Crystal & System & Method & Remark & Log10 of the uptake rate on TiN(100) over that on Al2O3 (150 °C) & Log10 of the uptake rate on TiN(100) over that on Al2O3 (250 °C) & Log10 of the uptake rate on TiN(100) over that on Al2O3 (350 °C) \\
\hline
bare TiN(100) vs. a-Al$_{2}$O$_{3}$, σ(OH) = 7.2 nm⁻² & initial uptake of Mo(C6H6)2 after the inhibitor acetic acid (100 Pa; a full layer wherever it stays), partial pressure of the precursor: 10 Pa & transition-state theory on optB88-vdW//r2SCAN+rVV10 (no better than guessing on published processes) & r2SCAN+rVV10 missed its lab check on sticking probabilities; first steps on ideal surfaces, not a film's selectivity; one patch of a glass that a learned potential made; the slab has a lower form; this approach missed its lab check on selectivity; uptake on Al2O3 is rough; uptake on TiN(100) is rough & -25.7 & -21.3 & -18.1 \\